compound & space group & case & functional & remark & result \\
\hline
elementary step CH$_{2}$CHCHCHCHCH* + * → CH$_{2}$CHCHCCHCH* + H* on Cu(111) & - & - & harmonic transition-state theory on rev-vdW-DF2 & this method missed its lab check on barriers & log10 k$_{fwd}$ (s⁻¹) at 200 °C 2.0; log10 k$_{fwd}$ (s⁻¹) at 300 °C 4.0; log10 k$_{fwd}$ (s⁻¹) at 400 °C 5.3; log10(k$_{rev}$/s⁻¹) at 300 °C, per site at unit coverages 7.4 \\
monoclinic ZrO$_{2}$($\bar{1}$11), hydroxylated (4.5 bridging OH per nm²) & - & HfCl4 adsorbed on a full inhibitor layer of butylphosphonic acid (bound by BuPO3H2 + OH* → PC4H10O3* + H2O; 4.5 per nm²), surface cell area 1.33 nm² & transition-state theory on rev-vdW-DF2//r2SCAN+rVV10 & not checked against measurements; the reference layer relaxed to a lower form; with estimated vibrations & Arrhenius parameter E$_{a}$ of molecular desorption at 250 °C 0.96 eV; base-10 logarithm of the rate constant for desorption of the intact molecule in s⁻¹ at 150 °C 5.9; base-10 logarithm of the rate constant for desorption of the intact molecule in s⁻¹ at 250 °C 8.1; base-10 logarithm of the rate constant for desorption of the intact molecule in s⁻¹ at 350 °C 9.5 \\
aqueous cleavage of the Si-Si bond of SiH2(OH)-SiH2BH3⁻ (a cluster model of boron-doped silicon) by OH⁻ & - & 1 M etchant, 3 more waters treated explicitly, associative channel & PBE0-D3(BJ)/SMD//B3LYP-D4 & this method missed its lab check; the change with temperature is unreliable; continuum solvation is poor at so high a charge; B3LYP-D4 and ωB97M-V disagree, so the saddle may be misplaced & log10 of the Eyring rate constant per bond (s⁻¹) at 80 °C and 1 M etchant -2.7 \\
IrAl & Pm-3m & jump of one host Al atom into a neighboring Al vacancy, 2.99 Å jump with fractional vector 1, 0, 0 & r2SCAN + a wind-force scattering model & this method missed its lab check; the scattering model may not suit this case; the calculated sign isn't robust; its sign is often wrong in transition metals & wind effective charge–resistivity product K for current along the hop direction (negative if the atom is pushed with the electrons) -1 μΩ cm \\
amorphous InGaZnO$_{4}$ with a low mass density of 4.75 g cm⁻³ & - & O atom (of a hydroxyl; neighbours Ga at 1.97 Å (which has 4 O), In at 2.24 Å (5 O), Zn at 2.31 Å (5 O); H at 0.966 Å; 0.97 Å from the defect) at interstitial H (charge +1; as a hydroxyl; nearest metals Ga at 2.4 Å, In at 2.6 Å, Zn at 2.8 Å, Ga at 3.2 Å and Zn at 3.3 Å), broadening = 1 eV, energy calibrated to expt. ZnO peak & LAK with a full core hole on r2SCAN geometries & such values missed their lab check; a learned potential made the glass & oxygen K-edge photoabsorption onset (defined by σ reaching 0.25 Mb) 532.53 eV; center of mass of the O K-edge XAS spectrum between 528 and 548 eV 539.09 eV; O K-edge XANES peak energy (peak 1 of 4) 534.9 eV; photon energy of O K-edge absorption peak 2 of 4 537.9 eV; position of the 3rd of 4 oxygen K-edge X-ray absorption peaks 540.6 eV; energy position of peak 4 of 4 in the O K-edge X-ray absorption near-edge structure 546.5 eV \\
amorphous In-Zn oxide (In:Zn = 1:5) & - & O atom (bonded to 2 In and 2 Zn at 1.99 to 2.27 Å), defect-free, quenched sample 2 & HSE06 on r2SCAN geometries & such values missed their lab check; a learned potential made the glass & ¹⁷O quadrupole coupling constant (C_Q) 2.45 MHz \\
RuAl (ruthenium aluminide) & No. 221 & randomly distributed Al vacancies, Al-site fraction 12%, overall site fraction 6.1/100, no phonons, direction-averaged & LDA + Kubo-Greenwood on PBEsol geometries & not checked against measurements; run without spin, though such a defect may be magnetic & residual electrical resistivity 38.6 μΩ cm; residual resistivity per unit defect concentration 6.3 μΩ cm per % of sites \\
the reaction Me-amd* → CH3NC(CH3)NCH2* + H* on Ru(10-11) & - & Me-amd: N,N'-dimethylacetamidinate & r2SCAN+rVV10//rev-vdW-DF2 & the same calculation in rev-vdW-DF2 missed its lab check & forward activation barrier from the adsorbed reactant 0.66 eV \\